Computed values

Crystal & Symmetry & Case & Theory & Result \\
\hline
vanadium manganese telluride VMn3Te8 & - & neutral antisite vanadium on the Te sublattice (next to 3 Mn) in a sheet, 36-site supercell & HSE06 & work function 5.11 eV \\
intermetallic TiCoAl2 & P4/mmm & neutral Al-site vacancy (VAl), 32-site supercell & r2SCAN & density of states within about 0.4 eV of the Fermi level 0.728 states/eV per atom \\
Pd8Sn3 & C2/m & - & r2SCAN & density of states within about 0.4 eV of the Fermi level 0.394 states/eV per atom \\
scheelite-type gadolinium vanadate & - & (001) surface, film thickness 11.3 Å & HSE12s & calculated band gap 4.62 eV \\